{"formula": "ZnNi16Ca2", "sg": "R3m, #160", "xc": "r²SCAN + spin-orbit coupling", "MAE/V [MJ/m³]": 0.59, "magnetic anisotropy ΔE [meV per magnetic atom]": 0.054, "magnetocrystalline anisotropy field μ₀H_A [T]": 3.3, "dimensionless magnetic hardness (κ)": 1.93, "upper limit of the energy product [kJ/m³]": 39}
{"formula": "K2CoTe3O12", "sg": "R-3m", "xc": "r2SCAN", "calculated bandgap energy [eV]": 0.60}
{"formula": "FeMnNbTa", "sg": "F-43m, #216", "xc": "r²SCAN + spin-orbit coupling", "orbital moment μ_L of Mn for spins parallel to the c axis [Bohr magnetons]": -0.004}
{"formula": "BaGeMoO5", "sg": "C2/c, #15", "xc": "r²SCAN+U shifted to the HSE06 gap", "index of refraction at 589 nm": 1.53}